[rev-vdW-DF2] CHCO* → CHC* + O* on Ir(211) (remark: not checked against measurements): reaction energy (each species adsorbed separately) = -0.58 eV
[ωB97X-D3(BJ)] gaseous GeH2(CF3)⁺, singlet, cation of: dihydrido(trifluoromethyl)germanium: zero-point energy = 0.787 eV, lowest harmonic wavenumber = 109 cm-1, highest harmonic wavenumber = 2287 cm-1